DFT results

When an indium dopant on a germanium site (In(Ge)) in Sr3Ga3Ge2TaO14 (P321) (1 out of 4) is calculated with r2SCAN+rVV10, the net spin moment of the cell is 1 μB and the largest spin moment on one atom is 0.326 μB.

We ran PBEsol on the Mn-Zn-Ga compound MnZn11Ga (Cm) and found that its formation energy is 0.05 eV/atom.

We ran r2SCAN+D3(BJ)-ATM on zinc sulfide (ZnS) (P3m1) and found that its calculated widest gap near the Fermi level is 2.790 eV and its calculated gap between filled and empty levels is 2.790 eV. As measured, ZnS (phase not stated) has a band gap of 3.67 eV (direct).

We ran WC on the (101) surface of Nb4CoAs (P4/mcc) (7.8 Å film) and found that its density of states within about 0.2 eV of the Fermi level is 0.946 states/eV per atom.

When I substituting for Te (site 3 of 3) in Au2GaTe3 (Cc) (1 in 18) is calculated with r2SCAN+SOC (remark: doubtful: it includes the strain energy of another functional's geometry), the substitution energy is -0.11 eV.

We ran HSE06 on a (010)-oriented surface of La-Pt-Cu compound La3PtCu (C2/m) (thickness t = 4.0 Å) (remark: doubtful: it includes the strain energy of another functional's geometry) and found that its surface energy is 0.87 J/m2.

When K2MnCl4Br2(101) (I4/mmm) (thickness t = 11.3 Å) is calculated with r2SCAN+rVV10, the magnetic moment is 0.33 μB/atom.

When a (100)-oriented surface of tungsten aluminum oxide (WAlO4) (Cmmm) (thickness t = 15.9 Å) is calculated with SCAN+rVV10, the density of states within about 0.2 eV of the Fermi level is 0.100 states/eV per atom.

We ran HSE06 on the (100) surface of RbAgGaF6 (C2) (11.5 Å film) (remark: doubtful: the gap is so narrow that the bands may be crossed or inverted) and found that its calculated band gap is 0.08 eV.

When a neutral vacant tin site (Vac(Sn)) (site 3 of 4) in Sn4PtS9Se (P3m1) (45-atom cell, chemical potentials of the pure elements) is calculated with optB88-vdW (remark: doubtful: it includes the strain energy of another functional's geometry), the formation energy is 2.78 eV.

When a hafnium dopant on a calcium site (Hf(Ca)) in fluorite CaF2 (1 out of 8) is calculated with HSE06, the calculated widest gap near the Fermi level is 8.009 eV, the calculated gap between filled and empty levels is 0.905 eV and the net spin moment of the cell is 2 μB. In the lab, undoped CaF2 (Fm-3m) shows a band gap of 12.0 eV (298 K).

When Hg2Zn3Se4Te (Cm) is calculated with HSE06, the calculated band gap is 0.67 eV.

When a neutral vacant platinum site (Vac(Pt)) (site 2 of 2) in Fe-Pt-Ni compound FePt3Ni12 (I4/mmm) (32-atom host supercell) is calculated with PBEsol, the density of states within about 0.4 eV of the Fermi level is 1.316 states/eV per atom, the spin polarisation near the Fermi level is -53.44 %, the net spin moment of the cell is 23.2 μB and the largest spin moment on one atom is 2.977 μB.

We ran HLE17 on As substituting for Ge in Mg3PdAl3Ge2 (P-62m) (25% As) and found that its density of states within about 0.4 eV of the Fermi level is 0.232 states/eV per atom.

When the (100) surface of Pr2NBi (P4/nmm) (4.6 Å film) is calculated with PBEsol, the surface energy is 0.88 J/m2.

We ran r2SCAN on a nitrogen dopant on a carbon site (N(C)) (site 1 of 3) in zirconium titanium carbide (ZrTi5C6) (P-3m1) (1 out of 24) and found that its substitution energy is -2.33 eV.